Computed values

Crystal	Symmetry	Functional	Result
tetragonal ScTiAl2	P4/mmm, tetragonal	r2SCAN	ε2 at 0.5 eV excluding the intraband (Drude) term 26; ε2 at 0.75 eV excluding the intraband (Drude) term 28; ε2 at 1 eV excluding the intraband (Drude) term 27; ε2 at 1.25 eV excluding the intraband (Drude) term 25; ε2 at 1.5 eV excluding the intraband (Drude) term 20; ε2 at 2 eV excluding the intraband (Drude) term 19
orthorhombic TiTa2Ir	Ama2, orthorhombic	r2SCAN	ε2 at 3 eV excluding the intraband (Drude) term 16; ε2 at 5 eV excluding the intraband (Drude) term 11
InSnBi2	P4/mmm	r2SCAN+rVV10	ε2 at 3 eV excluding the intraband (Drude) term 10; ε2 at 5 eV excluding the intraband (Drude) term 2.7
YCo2Ga3	P6/mmm	r2SCAN	ε2 at 3 eV excluding the intraband (Drude) term 13; ε2 at 5 eV excluding the intraband (Drude) term 13
Sr2Pt3AgSi4	P-4m2	r2SCAN	ε2 at 0.5 eV excluding the intraband (Drude) term 78; ε2 at 0.75 eV excluding the intraband (Drude) term 54; ε2 at 1 eV excluding the intraband (Drude) term 35; ε2 at 1.25 eV excluding the intraband (Drude) term 25; ε2 at 1.5 eV excluding the intraband (Drude) term 20; ε2 at 2 eV excluding the intraband (Drude) term 12
Pd5Au2Zn2	C2/m	r2SCAN	ε2 at 0.5 eV excluding the intraband (Drude) term 62; ε2 at 0.75 eV excluding the intraband (Drude) term 47; ε2 at 1 eV excluding the intraband (Drude) term 39; ε2 at 1.25 eV excluding the intraband (Drude) term 31; ε2 at 1.5 eV excluding the intraband (Drude) term 25; ε2 at 2 eV excluding the intraband (Drude) term 18
tetragonal TiNbAu4	P4/mmm, tetragonal	r2SCAN	ε2 at 3 eV excluding the intraband (Drude) term 8.7; ε2 at 5 eV excluding the intraband (Drude) term 9.7
monoclinic Cu2HgSnTeS3	Cm, monoclinic	r2SCAN	ε2 at 3 eV excluding the intraband (Drude) term 5.1; ε2 at 5 eV excluding the intraband (Drude) term 8.0
Au3Zn	Cmce	r2SCAN	ε2 at 3 eV excluding the intraband (Drude) term 8.6; ε2 at 5 eV excluding the intraband (Drude) term 4.7
Ag5ZnGa6	C2/m	r2SCAN	ε2 at 0.5 eV excluding the intraband (Drude) term 130; ε2 at 0.75 eV excluding the intraband (Drude) term 58; ε2 at 1 eV excluding the intraband (Drude) term 33; ε2 at 1.25 eV excluding the intraband (Drude) term 25; ε2 at 1.5 eV excluding the intraband (Drude) term 22; ε2 at 2 eV excluding the intraband (Drude) term 16
Sc6Sb3As2Se	C2/m	r2SCAN	ε2 at 0.5 eV excluding the intraband (Drude) term 2.3; ε2 at 0.75 eV excluding the intraband (Drude) term 6.6; ε2 at 1 eV excluding the intraband (Drude) term 10; ε2 at 1.25 eV excluding the intraband (Drude) term 11; ε2 at 1.5 eV excluding the intraband (Drude) term 12; ε2 at 2 eV excluding the intraband (Drude) term 12
CrTiN	P4/nmm	r2SCAN	ε2 at 0.5 eV excluding the intraband (Drude) term 28; ε2 at 0.75 eV excluding the intraband (Drude) term 41; ε2 at 1 eV excluding the intraband (Drude) term 32; ε2 at 1.25 eV excluding the intraband (Drude) term 24; ε2 at 1.5 eV excluding the intraband (Drude) term 16; ε2 at 2 eV excluding the intraband (Drude) term 23
C14 Laves phase DyMg2	P63/mmc	r2SCAN	ε2 at 0.5 eV excluding the intraband (Drude) term 109; ε2 at 0.75 eV excluding the intraband (Drude) term 59; ε2 at 1 eV excluding the intraband (Drude) term 34; ε2 at 1.25 eV excluding the intraband (Drude) term 19; ε2 at 1.5 eV excluding the intraband (Drude) term 11; ε2 at 2 eV excluding the intraband (Drude) term 9.9
CaAu4Ge	Pmma	r2SCAN	ε2 at 0.5 eV excluding the intraband (Drude) term 74; ε2 at 0.75 eV excluding the intraband (Drude) term 53; ε2 at 1 eV excluding the intraband (Drude) term 40; ε2 at 1.25 eV excluding the intraband (Drude) term 25; ε2 at 1.5 eV excluding the intraband (Drude) term 21; ε2 at 2 eV excluding the intraband (Drude) term 18
LaFeCoB2	I-4m2	r2SCAN	ε2 at 3 eV excluding the intraband (Drude) term 11; ε2 at 5 eV excluding the intraband (Drude) term 7.3
cubic VFeNiSi	F-43m, cubic	r2SCAN	ε2 at 3 eV excluding the intraband (Drude) term 21; ε2 at 5 eV excluding the intraband (Drude) term 10